Li2YSbTeSe3 [Pm, #6] by DFT (PBEsol) -> harmonic mean of the directional hole effective masses 0.264 m₀, max. Γ phonon freq. (computed cell) 280.4 cm-1, energy relative to the composition-weighted average of Li2YSbTe4 and Li2YSbSe4 in their P2/m forms 18.88 meV per atom
MoW3O8 [Pm-3m] by HISS (remark: doubtful) -> harmonic mean of the directional hole effective masses 1.002 m₀
SrZnW2O8 [I-4, #82] by r²SCAN-L (remark: doubtful) -> harmonic mean of the directional hole effective masses 2.225 m₀
SrSc2S2Se2 [Cccm, #66] by DFT (PBEsol) -> harmonic mean of the directional hole effective masses 1.332 m₀, max. Γ phonon freq. (computed cell) 375.0 cm-1
KMg4Sb3 [P4/mmm, #123] by r²SCAN+SOC -> harmonic mean of the directional hole effective masses 0.631 m₀
CaH4O2BrCl [Cm] by DFT (PBEsol) -> harmonic mean of the directional hole effective masses 1.710 m₀
LuSc2InGaN5 [Imm2, #44] by DFT (r2SCAN) (remark: doubtful) -> harmonic mean of the directional hole effective masses 0.487 m₀
PbGeO4 [P21/c] by HISS+SOC (remark: doubtful) -> harmonic mean of the directional hole effective masses 1.803 m₀
Tl2LiIrCl6 [I4/m, #87] by DFT (LDA) -> harmonic mean of the directional hole effective masses 1.530 m₀
Ag3In2GaO6 [C2/m, #12] by DFT (r2SCAN) (remark: doubtful) -> harmonic mean of the directional hole effective masses 0.911 m₀
ordered AlP0.5As0.25Sb0.25 [Amm2, #38] by vdW-DF-cx -> harmonic mean of the directional hole effective masses 0.266 m₀
B4PAsSb2 [Amm2, #38] by DFT (PBEsol) -> harmonic mean of the directional hole effective masses 0.233 m₀, shear modulus (VRH average) 107.2 GPa, VRH Young's modulus 250.3 GPa, isotropic Poisson ratio (VRH) 0.168, calculated Vickers hardness (empirical relation) 16.19 GPa